Computed values

r2SCAN+rVV10 run on SrSn2Sb [P4/mmm] finished: width of hyperbolic range = 0.00 eV, mean interband ε2 from 800 to 2500 nm = 54
r²SCAN run on Mg4Rh2Ag [R-3m, #166] finished: width of hyperbolic range = 0.00 eV, mean interband ε2 from 800 to 2500 nm = 40
r²SCAN run on Ca2MgPd2 [P4/mbm] finished: width of hyperbolic range = 0.00 eV, mean interband ε2 from 800 to 2500 nm = 33
r2SCAN+rVV10 run on BaCuAl [P4/nmm, #129] finished: width of hyperbolic range = 0.00 eV, mean interband ε2 from 800 to 2500 nm = 29
r²SCAN run on ScZn2Ga [Cmcm, #63] finished: width of hyperbolic range = 0.00 eV, mean interband ε2 from 800 to 2500 nm = 41
r²SCAN run on Ba3LaO4 [I4/mmm, #139] finished: width of hyperbolic range = 0.00 eV, mean interband ε2 from 800 to 2500 nm = 1.7
r²SCAN run on La2Cu4Al3Sn [P-4m2, #115] finished: width of hyperbolic range = 0.00 eV, mean interband ε2 from 800 to 2500 nm = 28
r²SCAN run on MnNi5 [Cmmm] finished: width of hyperbolic range = 0.00 eV, mean interband ε2 from 800 to 2500 nm = 39
r²SCAN run on Mg2Ni5B2As [P4/mbm] finished: width of hyperbolic range = 0.00 eV, mean interband ε2 from 800 to 2500 nm = 44
r²SCAN run on MgAg2Ga [P4/mmm] finished: width of hyperbolic range = 0.00 eV, mean interband ε2 from 800 to 2500 nm = 32
r²SCAN run on Y3NiIr2In3 [P-62m] finished: width of hyperbolic range = 0.00 eV, mean interband ε2 from 800 to 2500 nm = 38
r²SCAN run on MgIn2 [Cmcm, #63] finished: width of hyperbolic range = 0.00 eV, mean interband ε2 from 800 to 2500 nm = 64
r²SCAN run on NbRhGa2 [P4/mmm, #123] finished: width of hyperbolic range = 0.00 eV, mean interband ε2 from 800 to 2500 nm = 35
r²SCAN run on SrMgAu2 [R-3m, #166] finished: width of hyperbolic range = 0.00 eV, mean interband ε2 from 800 to 2500 nm = 23
r²SCAN run on Sr2PdPt4Ge3 [P-4m2, #115] finished: width of hyperbolic range = 0.00 eV, mean interband ε2 from 800 to 2500 nm = 32
r²SCAN run on CuZn [C2/m, #12] finished: width of hyperbolic range = 0.00 eV, mean interband ε2 from 800 to 2500 nm = 10
r²SCAN run on Mg4Ga3 [P63/m] finished: width of hyperbolic range = 0.00 eV, mean interband ε2 from 800 to 2500 nm = 109
r²SCAN run on CaCu2ZnSi [Imm2, #44] finished: width of hyperbolic range = 0.00 eV, mean interband ε2 from 800 to 2500 nm = 19
r²SCAN run on SrMgPd2Zn2 [P-3m1] finished: width of hyperbolic range = 0.17 eV, mean interband ε2 from 800 to 2500 nm = 24
r²SCAN run on Rh5Cu [P4/mmm, #123] finished: width of hyperbolic range = 0.00 eV, mean interband ε2 from 800 to 2500 nm = 85
r²SCAN run on Ca2Pd2Cu [C2/c, #15] finished: width of hyperbolic range = 0.00 eV, mean interband ε2 from 800 to 2500 nm = 28
r²SCAN run on MgAg2Al [P4/mmm] finished: width of hyperbolic range = 0.00 eV, mean interband ε2 from 800 to 2500 nm = 17
r²SCAN run on LaRh4Ga6 [P-6m2, #187] finished: width of hyperbolic range = 0.00 eV, mean interband ε2 from 800 to 2500 nm = 52
r²SCAN run on Ag3Zn4Al4 [P-1, #2] finished: width of hyperbolic range = 0.00 eV, mean interband ε2 from 800 to 2500 nm = 61
r²SCAN run on Y2MgIn [P4/mmm, #123] finished: width of hyperbolic range = 0.00 eV, mean interband ε2 from 800 to 2500 nm = 19
r²SCAN run on Y3MgRh2 [P4/mmm, #123] finished: width of hyperbolic range = 0.00 eV, mean interband ε2 from 800 to 2500 nm = 29
r2SCAN+rVV10 run on Ba4Se3Cl [I4/mmm] finished: width of hyperbolic range = 0.00 eV, mean interband ε2 from 800 to 2500 nm = 0.37
r2SCAN+rVV10 run on Sr4Ge2Bi5 [P2/m, #10] finished: width of hyperbolic range = 0.05 eV, mean interband ε2 from 800 to 2500 nm = 28
r²SCAN run on K2YHfS4 [P2/m, #10] finished: width of hyperbolic range = 0.86 eV, mean interband ε2 from 800 to 2500 nm = 0.81
r²SCAN run on Sr3Ni4P4 [Immm, #71] finished: width of hyperbolic range = 0.00 eV, mean interband ε2 from 800 to 2500 nm = 19
r²SCAN run on TmNi4As2 [P4_2/mnm, #136] finished: width of hyperbolic range = 0.00 eV, mean interband ε2 from 800 to 2500 nm = 41
r²SCAN run on Ti5Au2Si2 [Cmce, #64] finished: width of hyperbolic range = 0.00 eV, mean interband ε2 from 800 to 2500 nm = 45